Computed values

Task: estimate the r²SCAN result for one hydrogen atom introduced into the amorphous Ti35Al15N50 structure (mean of the supercells, without zero-point correction) (remark: not checked against measurements; one hop may have a higher saddle; for H in metallic glasses such barriers are mostly above the measured ones; a learned potential made the glass).
Answer: energy barrier to permeation per permeating atom measured from gas-phase H2 1.38 eV and activation energy of the diffusion coefficient 2.05 eV

Task: estimate the r²SCAN result for one hydrogen atom introduced into the amorphous Pd80Si20 structure (mean of the supercells, without zero-point correction) (remark: this method missed its lab check on diffusion barriers; for H in metallic glasses such barriers are mostly above the measured ones; a learned potential made the glass).
Answer: energy barrier to permeation per permeating atom measured from gas-phase H2 0.20 eV and activation energy of the diffusion coefficient 0.34 eV

Task: estimate the RPBE on rescaled r²SCAN geometries result for one oxygen atom introduced into the amorphous Ta75Si25 structure (single cell, highest saddle point on the lowest-barrier percolation path, Ta neighbors at 1.95, 2.00 and 2.07 Å, no ZPE correction) (remark: not checked against measurements; for H in metallic glasses such barriers are mostly above the measured ones; a learned potential made the glass).
Answer: activation energy for permeation per atom relative to triplet O2 gas -1.53 eV

Task: estimate the RPBE on rescaled r²SCAN geometries result for one chlorine atom introduced into the amorphous Ta2N structure (in one cell, at the highest saddle of the easiest endless path, with nearby atoms Ta 2.34, Ta 2.38, Ta 2.46, Ta 2.48, Ta 2.57, N 2.68, Ta 2.77, Ta 2.89 Å away, without zero-point energy) (remark: not checked against measurements; for H in metallic glasses such barriers are mostly above the measured ones; a learned potential made the glass).
Answer: energy barrier to permeation per permeating atom measured from gas-phase Cl2 3.41 eV

Task: estimate the PBEsol on rescaled r²SCAN geometries result for one fluorine atom introduced into the amorphous Ta36Si14N50 structure (mean of the supercells, without zero-point correction) (remark: not checked against measurements; a cell of the glass isn't fully settled; for H in metallic glasses such barriers are mostly above the measured ones; a learned potential made the glass).
Answer: energy barrier to permeation per permeating atom measured from gas-phase F2 -1.37 eV and activation energy of the diffusion coefficient 2.38 eV

Task: estimate the r²SCAN result for one oxygen atom introduced into the amorphous Al60Ti40 structure (in one cell, at the highest saddle of the easiest endless path, with nearby atoms Al 1.83, Ti 1.91, Ti 1.98, Al 2.00 Å away, without zero-point energy) (remark: not checked against measurements; for H in metallic glasses such barriers are mostly above the measured ones; a learned potential made the glass).
Answer: activation energy for permeation per atom relative to triplet O2 gas -2.98 eV and activation energy of the diffusion coefficient 2.01 eV

Q: What does RPBE on rescaled r²SCAN geometries give for one carbon atom introduced into the amorphous WSi2 structure (mean of the supercells, without zero-point correction) (remark: not checked against measurements; a cell of the glass isn't fully settled; for H in metallic glasses such barriers are mostly above the measured ones; a learned potential made the glass)?
A: The activation energy of permeation (per atom, from diamond) is 2.30 eV and the activation energy of the diffusion coefficient is 1.96 eV.

Q: What does PBEsol on rescaled r²SCAN geometries give for one oxygen atom introduced into the amorphous Ru37Ta37N26 structure (in one cell, at the highest saddle of the easiest endless path, with nearby atoms Ta 1.97, Ta 1.97, Ru 2.18 Å away, without zero-point energy) (remark: not checked against measurements; an unconverged hop may be higher; for H in metallic glasses such barriers are mostly above the measured ones; a learned potential made the glass)?
A: The activation energy for permeation per atom relative to triplet O2 gas is -0.97 eV and the activation energy of the diffusion coefficient is 2.03 eV.

Q: What does r²SCAN give for one hydrogen atom introduced into the amorphous W2N structure (in one cell, at the highest saddle of the easiest endless path, with nearby atoms W 1.77, W 1.90, W 1.91, W 2.24 Å away, without zero-point energy) (remark: not checked against measurements; for H in metallic glasses such barriers are mostly above the measured ones; a learned potential made the glass)?
A: The energy barrier to permeation per permeating atom measured from gas-phase H2 is 0.71 eV and the activation energy of the diffusion coefficient is 1.02 eV.

Q: What does RPBE on rescaled r²SCAN geometries give for one hydrogen atom introduced into the amorphous Ta50N32O18 structure (in one cell, at the highest saddle of the easiest endless path, with nearby atoms Ta 1.75, Ta 1.77, N 1.89 Å away, without zero-point energy) (remark: not checked against measurements; for H in metallic glasses such barriers are mostly above the measured ones; a learned potential made the glass)?
A: The energy barrier to permeation per permeating atom measured from gas-phase H2 is 0.69 eV and the activation energy of the diffusion coefficient is 1.12 eV.

Q: What does PBEsol on rescaled r²SCAN geometries give for an extra Cl atom in amorphous Ti42Si8N50 (mean over cells, without zero-point energy) (remark: not checked against measurements; the glass itself settled at a saddle, which makes this unsure; for H in metallic glasses such barriers are mostly above the measured ones; a learned potential made the glass)?
A: The energy barrier to permeation per permeating atom measured from gas-phase Cl2 is 1.73 eV.

Task: estimate the RPBE on rescaled r²SCAN geometries result for an extra H atom in amorphous Ti35Si22N43 (in one cell, at the highest saddle of the easiest endless path, with nearby atoms Si 1.89, Ti 2.20, Ti 2.37, Ti 2.49, Ti 2.78 Å away, without zero-point energy) (remark: not checked against measurements; for H in metallic glasses such barriers are mostly above the measured ones; a learned potential made the glass).
Answer: energy barrier to permeation per permeating atom measured from gas-phase H2 1.04 eV and activation energy of the diffusion coefficient 1.09 eV

Q: What does RPBE on rescaled r²SCAN geometries give for one oxygen atom introduced into the amorphous Ta4N structure (single cell, highest saddle point on the lowest-barrier percolation path, Ta neighbors at 1.99, 2.00 and 2.09 Å, no ZPE correction) (remark: not checked against measurements; for H in metallic glasses such barriers are mostly above the measured ones; a learned potential made the glass)?
A: The activation energy for permeation per atom relative to triplet O2 gas is -1.41 eV and the activation energy of the diffusion coefficient is 2.14 eV.

Task: estimate the RPBE on rescaled r²SCAN geometries result for one oxygen atom introduced into the amorphous MoN structure (mean of the supercells, without zero-point correction) (remark: not checked against measurements; an unconverged hop may be higher; leaves out a cell with no converged saddle; for H in metallic glasses such barriers are mostly above the measured ones; a learned potential made the glass).
Answer: activation energy for permeation per atom relative to triplet O2 gas -0.16 eV

Q: What does PBEsol on rescaled r²SCAN geometries give for an extra H atom in amorphous Ti37Al27C36 (in one cell, at the highest saddle of the easiest endless path, with nearby atoms Al 1.69, Ti 1.86, Al 2.01 Å away, without zero-point energy) (remark: not checked against measurements; for H in metallic glasses such barriers are mostly above the measured ones; a learned potential made the glass)?
A: The energy barrier to permeation per permeating atom measured from gas-phase H2 is 0.24 eV and the activation energy of the diffusion coefficient is 0.95 eV.

Task: estimate the PBEsol on rescaled r²SCAN geometries result for one boron atom introduced into the amorphous Ta2N structure (in one cell, at the highest saddle of the easiest endless path, with nearby atoms N 1.61, Ta 2.30, Ta 2.39, Ta 2.49, Ta 2.67, Ta 2.68 Å away, without zero-point energy) (remark: not checked against measurements; for H in metallic glasses such barriers are mostly above the measured ones; a learned potential made the glass).
Answer: activation energy of permeation (per atom, from α-rhombohedral B) 1.12 eV and activation energy of the diffusion coefficient 2.83 eV